Calculated properties

DFT-r2SCAN predicts that NaTl2ScCl6 [Fm-3m] has a calculated VBM–CBM gap of 4.3 eV. PBE, for the best-conducting or the mean polarisation gives Zr2InC MAX phase [P63/mmc] (wavelength: 500, thickness: 10) an E<sub>pl</sub> of the lowest plasmon mode (best-conducting or average polarization) of 14.90 eV. DFT-PBEsol predicts that L12 NbRu<sub>3</sub> has an intrinsic resistivity at 300 K of 12 μΩ cm. DFT-r2SCAN gives ordered CaGa<sub>1.5</sub>Al<sub>0.5</sub> [P-6m2] a ρ of 3.79 g cm⁻³, a formation energy ΔE<sub>cp</sub> relative to the most competing phases of 33 meV/atom, an E<sub>coh</sub> per atom of 3.22 eV atom⁻¹ and a density of states at the Fermi energy of 0.44 per eV per atom. PBEsol, with HSE06's band energies predicts that dolomite-type CaSn(BO<sub>3</sub>)<sub>2</sub> (carriers: electrons) has an n-type density-of-states effective mass from HSE06 bands of 0.73 m_e. DFT-r2SCAN predicts that Rb<sub>2</sub>TlPb<sub>3</sub>F<sub>9</sub> [Amm2] has an E<sub>form</sub> of -2.5 eV atom⁻¹. rev-vdW-DF2 gives Y<sub>2</sub>CI<sub>2</sub> [R-3m] a net magnetic moment μ of 0.0 μB/atom. DFT-r2SCAN predicts that Ba<sub>2</sub>CaTaO<sub>5</sub>(OH) [Cm] has an average volume per atom of 14 Å³ per atom. DFT-HSE06 predicts that RbIrSeS [P3m1] has a calculated minimum vertical gap between the valence and conduction bands of 2.36 eV. DFT-HSE06 predicts that Ca2NH [R-3m] has a calculated VBM–CBM gap of 2.9 eV. r2SCAN+rVV10 predicts that Li<sub>4</sub>SnSb<sub>3</sub> [P4/mmm] has a ρ of 5.01 g cm⁻³, a formation energy ΔE<sub>cp</sub> relative to the most competing phases of 63 meV/atom, an E<sub>coh</sub> per atom of 2.72 eV atom⁻¹ and a density of states at the Fermi energy of 0.24 per eV per atom. PBEsol, with HSE06's band energies gives CaZn<sub>2</sub>AsP [P3m1] (carriers: holes) a percentage of p-type resistivity from acoustic phonons of 5 % and a hole density-of-states effective mass (HSE06 bands) of 0.31 m_e. DFT-r2SCAN gives NaPaO<sub>3</sub> [Pnma] (remark: without LO-TO splitting) a top zone-centre optical mode of 785 cm-1. r2SCAN+rVV10 predicts that galena (PbS) has a wavenumber of the lowest optical phonon at the Γ point of 61 cm-1, a maximum phonon frequency ω<sub>max</sub> at Γ (with NAC) of 225 cm-1 and a mean polar phonon frequency of 61 cm-1. r2SCAN+rVV10 gives InCrTe<sub>3</sub> [R3c] an average volume per atom of 28 Å³ per atom. DFT-PBEsol gives CaPd2Al2 [P4/nmm] (wavelength: 633, thickness: 10) a plasma energy (minimum over polarisation directions) of 4.30 eV, a second-largest principal plasma energy ħω_p as a fraction of the largest of 1, a reflectance R at λ = 633 nm of 73 %, a plasmonic figure of merit −ε′/ε″ at 633 nm of 1.32, a L* of 88 and an a* (CIE 1976 L*a*b*) of -4. rev-vdW-DF2 gives Lu(NO<sub>2</sub>)Cl<sub>2</sub> [P-1] a ρ of 4.02 g cm⁻³ and a formation energy ΔE<sub>cp</sub> relative to the most competing phases of 111 meV/atom. HSE06 with spin-orbit coupling gives BaHI [P-6m2] a ΔE<sub>valley</sub> (VBM, HSE06) of 0.000 meV. DFT-r2SCAN predicts that Zn2InTe2Cl3 [C2] has an E<sub>form</sub> of -1.0 eV atom⁻¹. DFT-r2SCAN predicts that LaPrC<sub>4</sub> [P4/mmm] has an average volume per atom of 17 Å³ per atom. DFT-r2SCAN gives Ta<sub>2</sub>NbN<sub>3</sub>S<sub>3</sub> [Pmmn] an average effective mass of the heavier carrier of 0.59 m_e. DFT-PBE gives HfBe<sub>4</sub>Zn [P-6m2] an E<sub>form</sub> of -0.1 eV atom⁻¹. r2SCAN+rVV10 predicts that Mg<sub>9</sub>Se<sub>8</sub>I<sub>2</sub> [P-3m1] has a calculated monolayer E<sub>g</sub>,dir − E<sub>g</sub> of 0.05 eV, an IP of the freestanding monolayer of 6.10 eV, a vacuum potential step across an isolated monolayer of 0.00 eV, a calculated ΔE<sub>g</sub> (free-standing 1L − bulk) of 0.04 eV and a net sheet magnetisation of a free-standing layer of 0 μB per nm². optB86b-vdW gives γ-InSe [R3m] a net magnetic moment μ of 0.0 μB/atom. DFT-r2SCAN gives Sc2HfO [P63/mmc] a net magnetic moment μ of 0.0 μB/atom. DFT-r2SCAN gives Na3SbO4 [P2/c] a net magnetic moment μ of 0.0 μB/atom. DFT-PBEsol predicts that Na<sub>2</sub>CaPbO<sub>4</sub> [P2/m] has a net magnetic moment μ of 0.0 μB/atom. r2SCAN+rVV10 gives AuSc<sub>2</sub>GeTe<sub>5</sub> [P2/m] an E<sub>form</sub> of -0.7 eV atom⁻¹. r2SCAN+rVV10 gives RbScF4 [P4/mmm] (remark: or more) a maximum directional electron effective mass of 50 m_e and a largest principal effective mass of holes of 50 m_e. time-dependent LDA predicts that ScB2C [R-3m] has a main EELS peak energy (TDDFT) of 21.9 eV. DFT-HSE06 predicts that KF<sub>3</sub> [I4/mcm] has a calculated minimum vertical gap between the valence and conduction bands of 4.82 eV and a ρ of 2.41 g cm⁻³. DFT-r2SCAN predicts that 1T-ZrS<sub>2</sub> has a net magnetic moment μ of 0.0 μB/atom.